Simulation summary

Formula, Space group, Case, Theory, Remark, Result
orthorhombic HgZn₂SeTe₂, Imm2, -, PBEsol, -, K_0 51 GPa
cubic ordered MgS₀.₂₅Se₀.₇₅, Pm3̄m, uniaxial [001] strain of -1%, PBEsol, -, mean atomic volume 19.4 Å³/atom
NaScS2, P-3m1, -, OFR2, -, hole conductivity effective mass (directional harmonic mean) 0.502 m0
C2SbO3, C2/m, -, HSE06+D3, -, Γ-point frequency of the computational cell's topmost phonon branch 1888 cm⁻¹
AgTi4, I4/mmm, on the lattice of AgAl4, PET-OMat-S (machine-learned potential), without LO-TO splitting, ω_max(Γ) 274 cm⁻¹
monoclinic CaCoS₂O₈, C2/m, -, HSE06, -, minimum optical phonon frequency ω_min at the Γ point (imaginary modes negative) 37.59 cm⁻¹
tetragonal KNa₂VO₄, I4̄2m, -, PET-MAD-S 1.6 (machine-learned potential), -, mean atomic volume 14.9 Å³/atom
triclinic Bi₂In₂S₅O, P1, -, r2SCAN, -, mean atomic volume 23.4 Å³/atom
tetragonal In₄BiSb₃, I4mm, pressurized to 0.5 GPa, HSE06, -, mean atomic volume 29.0 Å³/atom
CdCN2, R-3m, +1.6% biaxial strain in the (11-20) plane, r2SCAN, -, elastic strain energy 3.887 meV atom⁻¹; mean in-plane stress σ_∥ (positive = tensile) 3.056 GPa
tetragonal CaCu₂SiSe₄, I4̄2m, same cell size and shape as CaCu₂SiS₄, HSE06, without LO-TO splitting, ω_max(Γ) 492 cm⁻¹
rhombohedral NaSrP, R3̄m, -, PET-OMat-S (machine-learned potential), -, E_f -0.77 eV/atom